DFT-r2SCAN run on tetragonal ScMoGe in P4/nmm finished: Mo–Ge nearest-neighbor distance = 2.69 Å, shortest Mo–Mo distance = 2.69 Å, Sc–Ge nearest-neighbor distance = 2.78 Å
DFT-r2SCAN run on tetragonal Pd₅In₂Bi in I4/mmm finished: number of electrons in occupied 6s states per Bi atom = 1.7, centroid of the occupied Bi 6s PDOS (E_F = 0) = -11.08 eV, number of electrons in occupied 6p states per Bi atom = 3.0, centroid of the occupied Bi 6p PDOS (E_F = 0) = -3.98 eV
r²SCAN+rVV10 run on triclinic C₁₄H₁₄N₄O₆ in P1̄ finished: computed E_g = 1.49 eV
r²SCAN+U run on CuRuO4 in P21/c finished: site-projected magnetic moment of Cu = -0.53 μB, site-projected magnetic moment of Ru = 0.67 μB